TiNbCu (space group P4/nmm, #129), spin-orbit: if heavy / linear response in r2SCAN / electron-phonon coupling constant λ: 0.67